Calculated properties

| Formula | Symmetry | Method | Result |
|---|---|---|---|
| Cd6SeS2Te3 | No. 157 | Stillinger-Weber (force field) | Voigt–Reuss–Hill shear modulus 25.58 GPa; Hill Young's modulus E_H 65.24 GPa; maximum zone-centre vibrational frequency of the computational cell 340.0 cm⁻¹; mixing energy relative to Cd2STe and Cd2SeTe in the P3m1 structure -0.590 meV atom⁻¹; VRH Poisson's ratio 0.275; speed of sound (longitudinal, polycrystalline) 3.837 km s⁻¹ |
| CuAu-ordered AlGaAs2 | P-4m2 | PBEsol | Voigt–Reuss–Hill shear modulus 40.49 GPa; Hill Young's modulus E_H 102.2 GPa; mixing energy relative to AlAs and GaAs in the F-43m structure 3.242 meV atom⁻¹; VRH Poisson's ratio 0.263; speed of sound (longitudinal, polycrystalline) 5.316 km s⁻¹; polycrystalline transverse sound velocity 3.016 km s⁻¹ |